First-principles data

- Mg4AgIn5 (P4/mmm), neutral Mg vacancy (site 1 of 2), 40-atom cell: DFT (PBEsol) mean density of states in a window of roughly ±0.4 eV centred on E_F 0.393 states/eV per atom
- Ti2Mo2Rh (I4/mmm, tetragonal): HSE12s mean density of states in a window of roughly ±0.4 eV centred on E_F 0.323 states/eV per atom
- Sc4GeTe3 (Cmmm, orthorhombic): DFT (PBEsol) mean density of states in a window of roughly ±0.4 eV centred on E_F 0.482 states/eV per atom
- Ta6VRu (I4/mmm, tetragonal), Ag atom occupying a Ru lattice site (Ag_Ru), 1/4 substitution: HSE06 hybrid DFT mean density of states in a window of roughly ±0.4 eV centred on E_F 0.738 states/eV per atom
- TaW3S4Se4 (Pmm2, orthorhombic), Cl atom occupying a Se lattice site (Cl_Se) (next to 3 W), 1/8 substitution: MS1 mean density of states in a window of roughly ±0.4 eV centred on E_F 0.285 states/eV per atom
- Nb4N5 (I4/m, tetragonal): SCAN mean density of states in a window of roughly ±0.4 eV centred on E_F 0.225 states/eV per atom
- Sc3Te4 (Cmmm, orthorhombic), neutral vacancy on the Te sublattice (V_Te) (4-fold site), calculated in a cell of 28 atoms: HISS mean density of states in a window of roughly ±0.4 eV centred on E_F 0.379 states/eV per atom
- In15GeN12As4 (Fmm2, orthorhombic): DFT-LDA mean density of states in a window of roughly ±0.4 eV centred on E_F 0.093 states/eV per atom